Computed values

When Ni(Pd) (site 1 of 4) in Pd9Al2Bi intermetallic in P4/mmm (1 in 36) is calculated with HSE12s, the DOS near EF (about ±0.4 eV) is 0.396 states/eV per atom. When a (110)-cut slab of lanthanum copper oxide (La3CuO6) (about 10 Å thick (on the ordered crystal's own axes), with Se for the outermost O) is calculated with PBEsol, the calculated band gap Eg is 0.38 eV. When Ag(Hg) in magnesium mercury zinc selenide (MgHgZn2Se4) in Cm (1 in 4) is calculated with HSE06, the calculated largest energy gap near the Fermi level is 1.512 eV and the calculated energy gap between occupied and unoccupied states is 0.000 eV. When the (110) surface plane of TiNi4 intermetallic in I4/m (4.0 Å film) is calculated with LDA (remark: doubtful: it includes the strain energy of another functional's geometry), the specific surface energy is 3.00 J/m^2. We ran r2SCAN on mercury zinc telluride (Hg3Zn2Te5) in R3m and found that its heat of formation is -0.32 eV/atom. When Si substituting for Al (next to 6 Al and 6 Ta) in TiTa5Al2C4 in P3m1 (1 in 8) is calculated with r2SCAN, the DOS near EF (about ±0.4 eV) is 0.269 states/eV per atom. We ran HLE16 on the (010) surface plane of potassium tin hydride (KSnH) in P21/m (6.9 Å film) and found that its CBM depth below vacuum is 1.58 eV. When cristobalite-type GeO2 (100) in P41212 (10.0 Å film) is calculated with r2SCAN, the E_vac − E_VBM is 8.64 eV. We ran GW (G₀W₀@HSE06) on sodium lithium zinc oxide (NaLiZnO2) in P3m1 and found that its calculated largest energy gap near the Fermi level is 4.308 eV and its calculated energy gap between occupied and unoccupied states is 4.308 eV. We ran PET-OMAD-S (machine-learned potential) on As(Ge) (next to 2 Ge and 8 Ti) in titanium tantalum germanide (Ti4TaGe3) in C2/c (1 in 12) and found that its substitution energy E_sub is -0.36 eV. When neutral Y(In) in YInGeS4 in P21 (28-atom cell, from the pure elements) is calculated with SCAN+rVV10 (remark: doubtful: it includes the strain energy of another functional's geometry), the formation energy E_f is -2.74 eV. We ran HSE06 on a neutral Zr vacancy (next to 1 C and 2 O) in Zr4CO in Pnc2 (24-atom cell) and found that its DOS near EF (about ±0.4 eV) is 0.501 states/eV per atom. We ran SevenNet-l3i5 (machine-learned potential) on Ti(Mo) in A15 Mo3Al (1 in 24) and found that its substitution energy E_sub is -0.39 eV. When Sn(Ti) (next to 3 C) in Ti5Al2C2N in R-3m (1 in 20) is calculated with SOGGA (remark: doubtful: it includes the strain energy of another functional's geometry), the substitution energy E_sub is 3.88 eV. We ran PET-MAD-S 1.6 (machine-learned potential) on neutral V(S) (next to 6 Pb) in tin lead sulfide (SnPbS2) in Pmmm (24-atom cell, from the pure elements) and found that its formation energy E_f is 2.80 eV. When N(S) (next to 2 Mn and 1 Ni) in manganese nickel sulfide (MnNiS4) in Imma (6.25% N) is calculated with HSE06 (remark: not the ground state), the DOS near EF (about ±0.4 eV) is 0.101 states/eV per atom, the spin polarization ratio near the Fermi energy is 78.56 %, the total magnetic moment per cell is 11 μ_B and the highest spin moment of any atom is 3.363 μ_B. When Al substituting for Ga in Sr2Ni9Ga in Cmmm (1 in 4) is calculated with PET-OMat-S (machine-learned potential), the substitution energy E_sub is -0.14 eV. We ran r2SCAN on neutral In(Ag) (10-fold site) in Ag12In6Sn intermetallic in R-3 (38-atom cell, from the pure elements) and found that its formation energy E_f is -0.13 eV. When neutral Mg(Y) in Mg3Y3IrPt2 intermetallic in P31m (27-atom cell) is calculated with v2-sregTM, the DOS near EF (about ±0.4 eV) is 0.606 states/eV per atom. When a (100) film of LaPdAuGe2 (about 9 Å thick (on the ordered crystal's own axes), with Cu for the outermost Au) is calculated with PBEsol, the DOS near EF (about ±0.2 eV) is 0.683 states/eV per atom. When Mg(Ga) in GaAl5As2Sb4 in P3m1 (1 in 4) is calculated with r2SCAN, the lattice constant a is 4.231 angstrom, the length of lattice vector c is 21.08 angstrom, the mean distance between the dopant and its 4 nearest neighbours is 2.723 angstrom and the relative variation of the volume per atom is 0.484 %. We ran vdW-DF2 on rutile MoO2 in P42/mnm (remark: doubtful: it includes the strain energy of another functional's geometry) and found that its heat of formation is -2.14 eV/atom. Experiment gives it a formation enthalpy of -1.879 eV/atom (tetragonal, TiO2 type, 298 K). When In2TeS4 in C2/m is calculated with HSE06+D3, the mean atomic volume is 27.4 Å³/atom. When Cu(Zn) (site 4 of 4) in Hg2Zn4STe5 in P1 (1 in 12) is calculated with r2SCAN, the calculated largest energy gap near the Fermi level is 0.587 eV and the calculated energy gap between occupied and unoccupied states is 0.000 eV.